With DFT (LDA), we obtain for a neutral vacancy on the Ti sublattice (V_Ti) (4-fold site) in N2Ti4Zn in Cmcm (42-atom cell) a density of states within about 0.4 eV of the Fermi level of 0.551 states/eV per atom.
With DFT (PBEsol), we obtain for P substituting for N (site 2 of 3) in Ti7C2N5 in C2/m (10% P) a density of states within about 0.4 eV of the Fermi level of 0.375 states/eV per atom.
With hybrid DFT (HSE06), we obtain for a substitutional Si impurity at the B site (Si_B) in BBe2FO3 in R-3c (1 in 6) a theoretical widest gap near the Fermi level of 3.233 eV, a theoretical gap between filled and empty levels of 3.233 eV, a net spin moment of the cell of 1 μB and a largest spin moment on one atom of 0.132 μB.
With rev-vdW-DF2, we obtain for a (001) slab of PbTe2 in Pnnm (7.1 Å film) a work function of 4.49 eV.
With DFT (r2SCAN), we obtain for a neutral vacancy on the Nb sublattice (V_Nb) in Ge2Nb2Ti in P4/mbm (30-atom cell, from the pure elements) a defect formation energy of 2.56 eV.
Calculations on a neutral vacancy on the Ta sublattice (V_Ta) (site 2 of 3) in MoTa3 in Pmma (32-atom cell) with DFT (r2SCAN) yield a density of states within about 0.4 eV of the Fermi level of 0.902 states/eV per atom.
With DFT (PBEsol), we obtain for Ag3Al4Sr2Zn in C222 a density of states within about 0.4 eV of the Fermi level of 0.468 states/eV per atom.
Calculations on Br substituting for O (3-fold site) in GdNbO4 in C2/c (1 in 16) with MS-PBEl yield a net spin moment of the cell of 29 μB and a largest spin moment on one atom of 6.830 μB.